Calculated properties

compound, space group, system, theory, remark, result
Bi2Ge3O9, P63/m, -, r²SCAN, -, electronic permittivity by r2SCAN 3.73
Ta4Al4Si2C9, P-3m1, -, r²SCAN, -, density 7.90 g/cm³; energy above competing phases 60 meV/atom; cohesive energy 6.90 eV/atom; states at Fermi level 0.13 per eV per atom
TaOI2, C2/m, -, r²SCAN+rVV10, -, bulk modulus 44 GPa
KCuS, Pnma, -, r²SCAN+rVV10, -, density 2.61 g/cm³; energy above competing phases 24 meV/atom; cohesive energy 3.54 eV/atom
Ni10Zn8PbBi2, I4/mmm, -, r²SCAN, -, volume 14.4 Å³ per atom
CuAl2O3(OH), P21/c, -, r²SCAN+D4, -, energy of formation -2.41 eV per atom
2H-BaNiO3, P63/mmc, "(10-10) surface, slab: large", the study of adsorption in HSE06+D4 (starting from r²SCAN's structures), -, adsorption energy of OH by HSE06+D4 1.73 eV
LiGaO2, I41/amd, -, r²SCAN+rVV10, -, shear modulus 104 GPa; Young's modulus 255 GPa
Hf31RuO64, Cm, -, r²SCAN, -, density 10.38 g/cm³; energy above competing phases 58 meV/atom; cohesive energy 7.68 eV/atom
WMoO6, P21, (010) surface, r²SCAN, -, surface energy 0.97 J/m²
BaHgTe2, Pca21, (001) surface, r²SCAN+rVV10, -, surface energy 0.41 J/m²
Pb2LaCl2F5, C2/m, -, r²SCAN+rVV10, -, energy of formation -3.02 eV per atom
ScZr4N4, I4/m, neutral v_{N} defect, r²SCAN, -, change of the net moment by a vacancy 0.00 μB
RbSc4TaB8O2, R-3m, -, r²SCAN+rVV10, -, net moment 0.00 μB per atom
LaSeF, P63/mmc, -, HSE06, -, energy of formation -3.23 eV per atom
CaHf4O9, P1, no spin, r²SCAN, -, theoretical least direct gap 4.74 eV
Mg5PdCd4Si10P20, I-4, -, r²SCAN, -, density 3.15 g/cm³; energy above competing phases 94 meV/atom; cohesive energy 3.61 eV/atom
Ti33Ge2Si13, F222, neutral v_{Ti} defect, r²SCAN, -, change of the net moment by a vacancy 0.26 μB
Na3BaMo4O12, Im-3, (110) surface, r²SCAN, -, surface energy 1.25 J/m²
Li23Zr12N23, P1, -, r²SCAN, -, volume 10.5 Å³ per atom
RbGa2Al5O2N6, I-4m2, -, r²SCAN+rVV10, -, bulk modulus 157 GPa
KLaCu2Sb2S6, Pmn21, -, r²SCAN+rVV10, -, energy of formation -0.93 eV per atom
Rb4Ag2H3I4F5, P1, (01-1) surface, r²SCAN+rVV10, -, surface energy 0.25 J/m²
PoO(TeO3), Pnma, -, r²SCAN+rVV10, -, net moment 0.00 μB per atom
MoTe2, Pmn21, "(001) surface, slab: large", r²SCAN, -, adsorption energy of O by r2SCAN 2.19 eV; adsorption energy of OOH by r2SCAN 4.37 eV; adsorption energy of O less that of OOH by r2SCAN -2.17 eV
kusachiite (Bi2CuO4), -, (112) surface, r²SCAN+U+rVV10, -, surface energy 0.81 J/m²
Na2B5C2N3, C2/c, "neutral N vacancy, N-rich", r²SCAN, -, defect formation energy 6.70 eV
Hg2CdZnSe4, I-42m, -, HSE06, -, theoretical least direct gap 0.73 eV; theoretical band gap with spin-orbit coupling 0.61 eV; density 6.73 g/cm³; energy above competing phases 8 meV/atom
Ca7MnTaW7O32, P1, -, r²SCAN+U+rVV10, -, bulk modulus 84 GPa
Tm2RuAl, P4/mmm, -, r²SCAN, 4f levels left out, theoretical band gap 0.00 eV
Co6AlGe, P4/mmm, (112) surface, r²SCAN, -, work function 4.89 eV
HfW3Cl10, C2/m, "gap: G0W0, wavelength: 589, thickness: 500", "r²SCAN with spin-orbit coupling, by independent particles and with the shift to G0W0's gap, at long wavelengths", -, long-wave refractive index by independent particles with spin-orbit coupling 2.02; long-wave birefringence by independent particles with spin-orbit coupling 0.013